Calculated properties

[HSE] beta-Ga2O3, Au dopant on a Ga site, on the Ga site with 6 O neighbours at a mean 2.00 Å, net spin 1 μB at charge +1 and 0 μB at charge 0: (1+/0) thermodynamic transition level above the valence band edge = 1.99 eV, (1+/0) thermodynamic transition level below the conduction band edge = 2.22 eV